Computed values

Task: estimate the DFT (r2SCAN) result for VPd2Au (R-3m, No. 166).
Answer: density of states within about 0.2 eV of the Fermi level 0.863 states/eV per atom, mean Fermi velocity 4.277 10⁵ m/s and energy relative to the P4/mmm structure 65.00 meV/atom

Task: estimate the DFT (LDA) result for Na2Li2TaO4 (C2/m, No. 12).
Answer: density of states within about 0.2 eV of the Fermi level 0.222 states/eV per atom